{"compound": "GeNiSr₂", "space_group": "R3m", "system": "Si(Ge), 1 in 7", "method": "r²SCAN", "lattice parameter along the a axis [Å]": 4.216, "cell length c [Å]": 24.62, "average distance from the impurity site to the 3 nearest atoms [Å]": 2.352, "relative change in mean atomic volume [%]": -0.470}
{"compound": "Al₆B₈CGa₂N₁₅", "space_group": "P1", "method": "TM", "remark": "doubtful: the moment doesn't fit the electron count, so bands are partly filled on this k-mesh", "largest on-site spin moment [μ_B]": 0.204}
{"compound": "Y4RuIr2", "space_group": "R-3m", "method": "PET-OMAD-S (machine-learned potential)", "cell volume per atom [Å³ per atom]": 21.7}
{"compound": "ThNAt", "space_group": "P4/nmm", "system": "neutral Th vacancy, 24-atom cell", "method": "r2SCAN+D3(BJ)", "remark": "doubtful: the moment doesn't fit the electron count, so bands are partly filled on this k-mesh", "total spin magnetic moment of the cell [μ_B]": 3.339, "largest on-site spin moment [μ_B]": 0.525}
{"compound": "Cu₃O₄Sr", "space_group": "P4/mmm", "system": "neutral V(Sr), 32-atom cell", "method": "PBEsol", "density of electronic states g(E) within roughly 0.4 eV on either side of the Fermi level [states/eV per atom]": 0.409, "total spin magnetic moment of the cell [μ_B]": 0.000, "largest on-site spin moment [μ_B]": 0.000, "spin polarization P close to the Fermi level [%]": 0.84}
{"compound": "MnSbTi(010) surface", "space_group": "Pnma", "system": "7.6 Å film", "method": "BLYP", "remark": "doubtful: it includes the strain energy of another functional's geometry", "surface energy γ [J/m^2]": 0.95}
{"compound": "Co₂NiRb₂S₄(110) surface", "space_group": "Fmmm", "system": "4.9 Å film", "method": "HSE06", "VBM depth below vacuum [eV]": 3.31}
{"compound": "MoSSe", "space_group": "R3m", "method": "HSE06+D3", "effective mass of electrons [mₑ]": 0.58}
{"compound": "N₁₁OTa₆Y₃", "space_group": "Cm", "system": "middle pair", "method": "LDA", "remark": "doubtful: it includes the strain energy of another functional's geometry", "pair interaction energy (negative = attractive) [eV]": -0.027}
{"compound": "Al₃Ge₂Sc₃Zn", "space_group": "P31m", "system": "Ga(Ge), 1 in 6", "method": "HSE06", "substitution energy E_sub [eV]": 0.25}
{"compound": "AgAuSb", "space_group": "F4̄3m", "method": "HSE06", "remark": "doubtful: it includes the strain energy of another functional's geometry", "ΔEf [eV/atom]": -0.03}
{"compound": "ordered BaS₀.₂₅Se₀.₇₅", "space_group": "R3̄m", "method": "r²SCAN", "ΔEf [eV/atom]": -2.40}
{"compound": "CGaTi₂ MAX phase", "space_group": "P6₃/mmc", "system": "Ag(Ti), 1 in 16", "method": "PBEsol", "density of electronic states g(E) within roughly 0.4 eV on either side of the Fermi level [states/eV per atom]": 0.488}
{"compound": "ordered Sr₀.₅Ca₀.₅Si₂", "space_group": "I4̄m2", "method": "PBEsol", "density of electronic states g(E) within roughly 0.4 eV on either side of the Fermi level [states/eV per atom]": 0.283}
{"compound": "YScO3", "space_group": "Pnma", "system": "Ti substituting for Sc, 1 in 8", "method": "r²SCAN", "total spin magnetic moment of the cell [μ_B]": 1, "largest on-site spin moment [μ_B]": 0.701}
{"compound": "Co₂GaY₂", "space_group": "C2/m", "system": "Pb(Ga), 1 in 6", "method": "PBEsol", "density of electronic states g(E) within roughly 0.4 eV on either side of the Fermi level [states/eV per atom]": 0.988, "spin polarization P close to the Fermi level [%]": -15.33, "largest on-site spin moment [μ_B]": 0.640}